Simulation summary

1. C on O's site with added H near the interface of amorphous HfO2 on amorphous InGaZn4O7, 3.7 Å into the amorphous InGaZn4O7 from interface 1: HSE (remark: one site in one model; includes a wider rearrangement of the stack; the passivant doesn't stay bonded at the defect; an unsure charge correction; not checked against measurements) binding energy (positive if bound) relative to a free H atom (charge +5 before and after) 7.70 eV
2. the aqueous reaction HF + GeF2(OH)(SiH3) → GeF3(OH) + SiH4, undissociated molecules at 1 mol/L in pure water, no explicit solvent: ωB97M-V/SMD//B3LYP-D4 (remark: checked against only a few measurements; the continuum hydrates HF too weakly) Gibbs energy of reaction at 25 °C -13.9 kJ/mol, electronic energy of reaction -7.0 kJ/mol
3. the aqueous cleavage of the Si-Si bond of Si(OH)3-Si(GeH3)3 (a cluster model of SiGe) by water, 3 further explicit waters, in pure water, direct path with no adduct: LC-ωPBE-D3(BJ)/SMD//B3LYP-D4 (remark: this method missed its lab check) Gibbs energy barrier at 25 °C (largest rise from the reactants or any minimum reached first) 96.8 kJ/mol, log10 of the Eyring rate per bond in s⁻¹ (25 °C, in pure water) -4.2
4. V_As–O complex near the interface of Al₂O₃ with As-terminated GaAs(001), 0.7 Å deep in GaAs, interface 1, top As-terminated GaAs(001)/Al₂O₃ interface: HISS (remark: one site in one model; shallow levels aren't counted) stable charge with the Fermi level at the VBM of GaAs 1 e, stable charge with the Fermi level at the CBM of GaAs -1 e
5. ordered In₀.₂₅Al₀.₇₅As (P4̄3m, No. 215), C on the Al site, ordered phase of the alloy: G₀W₀@r2SCAN + r2SCAN relaxation energies (remark: a charge may not be stable; not converged with the cell's size; not checked against measurements) transition level above valence band (-1/-2) 2.25 eV
6. silanol-terminated SiO₂ (α-cristobalite, (101) face) with 4.9 single ≡Si–OH sites per nm², N atom (in a molecule with no bond to the surface; bonded to 3 C; accepting an H bond from O; one of 2 alike) of intact adsorbed tetramethylethylenediamine, at a coverage of 0.61/nm²: r2SCAN ΔSCF on r2SCAN+rVV10 geometries (remark: not checked against measurements) core-level N 1s binding-energy shift (relative to N bonded to 3 C in gaseous tmeda) 1.25 eV, initial-state part of the N 1s shift (relative to N bonded to 3 C in gaseous tmeda) 1.95 eV, final-state (screening) part of the N 1s shift (relative to N bonded to 3 C in gaseous tmeda) -0.70 eV
7. clean Cu(100), surface Cu atom (bonded to 8 Cu, and to C of the adsorbate; 0.1 Å above the adsorbate-free surface's top heavy atom; one of 2 alike) beside reacted InMe3 (split into CH3In (on Cu) and 2 × CH3 (on Cu)), at a coverage of 0.99/nm²: PBEsol ΔSCF on r2SCAN+rVV10 geometries (remark: its lab check passed, but had no case like this; other products may be lower) core-level Cu 2p3/2 binding energy (from the Fermi level, calibrated to one measured line) 932.63 eV, core-level Cu 2p3/2 binding-energy shift (relative to the substrate's own line) -0.18 eV
8. F diffusing along a symmetric Σ5 (310)[001] tilt boundary in BCC tungsten: GGA-PBEsol (remark: the same calculation in r2SCAN missed its lab check) migration barrier of the interstitial F (along [001]) 0.61 eV, migration barrier of the interstitial F (along [1-30]) 1.39 eV
9. a Si dangling bond (backed by three Si) near the interface of Al2O3 on Si(001), 0.9 Å into the Si from interface 1, the upper (001) face of Si against Al2O3, total charge 0, reaction: Si• + H2 → Si-H + H: r²SCAN (remark: one path at one site in one model; the bonds that change differ from those named; the same calculation in HSE06 missed its lab check) reaction energy from separated reactants to separated products 1.51 eV
10. amorphous InGaZnO4, O atom (bonded to 1 Ga and 2 Zn; 3.28 Å from the defect) at interstitial H (charge +1; as a hydroxyl; nearest metals In at 2.5 Å, Zn at 2.5 Å, Zn at 2.5 Å, Ga at 2.8 Å and Zn at 3.1 Å): LAK on r2SCAN geometries (remark: such values missed their lab check; a learned potential made the glass; the sign means little, as η is near 1) quadrupole coupling C_Q of ¹⁷O 2.85 MHz
11. freestanding Hf₀.₅Zr₀.₅O₂ membrane with (001) faces and 6 cation layers, derived from the polar oIII polymorph (Pca2_1), polar axis c, Hf and Zr in alternate planes, with 1 × (O replaced by NH) on each face per 26 Å² cell, faces named by its polarization as cut: PBEsol on r2SCAN+rVV10 geometries (remark: not checked against measurements; the film left that phase as it relaxed, and what it became depends on the search; rough, as the bare film leaves this phase) energy change from the bare film (per O replaced by NH, taking up NH3 and giving off H2O, negative if favorable) 1.084 eV
12. hydroxylated (0001) slab of wurtzite ZnO (bridging OH: 5.6 nm⁻²), Cl atom (bonded to Hf) of intact adsorbed HfCl4, at a coverage of 0.92/nm²: r2SCAN on r2SCAN+rVV10 geometries (remark: the slab has an unscreened polarization field; a bond of the surface opens) Bader charge of Cl (ground state) -0.62 e, Bader charge of Cl (with the core hole, counting its charge) 0.11 e, adsorbate's gain of Bader electrons with the core hole (which overstates the charge transfer) 0.22
13. alpha-Al₂O₃, Nb on the Al site, charge -1, spin 3/2, about C3 symmetry, nucleus: O with 3 Al at 1.81 to 1.98 Å and 1 Nb at 2.16 Å, 2.16 Å from the atom with the most spin, mean of 3 alike: PBEsol on HSE06 geometries isotropic ¹⁷O hyperfine coupling a -0.94 MHz, axial ¹⁷O hyperfine coupling b (A∥ = a + 2b) 1.36 MHz, quadrupole coupling eQVzz/h of ¹⁷O 2.33 MHz, net spin on the atom (in its Voronoi cell) 0.086 electrons
14. the gas-phase reaction Al(CH3)I2 → Al(CH3)I + I: a collision-limit estimate on r2SCAN-D4//PBE0-D3(BJ) with Lindemann falloff (remark: not checked against measurements) log10 of an upper bound on the rate constant in s⁻¹ (300 °C, in 100 Pa of N2) -13.5
15. V_In close to the interface of HfO₂ and In-terminated InAs(001), 6.7 Å into the InAs from interface 2, the lower cation-terminated (001) face of InAs against HfO2, at a site bonded to 4 As: HSE (remark: one site in one model; a metastable level; a broken-symmetry spin state; this method missed its lab check) transition level above valence band of InAs (-1/-2) 0.21 eV, transition level below conduction band of InAs (-1/-2) 0.03 eV, transition level above valence band of amorphous HfO2 (-1/-2) 2.29 eV, transition level below conduction band of amorphous HfO2 (-1/-2) 3.26 eV
16. β-Ga2O3 (C2/m), Be on Ga's site, charge 0, spin 1/2, on the Ga site with 4 O at a mean 1.84 Å, about Cs symmetry, nucleus: Ga with 6 O at 1.94 to 2.09 Å, 4.19 Å from the atom with the most spin, mean of 2 alike: HSE (remark: the isotropic part lacks core polarization) isotropic ⁶⁹Ga hyperfine coupling a -3.09 MHz, axial ⁶⁹Ga hyperfine coupling b (A∥ = a + 2b) 0.22 MHz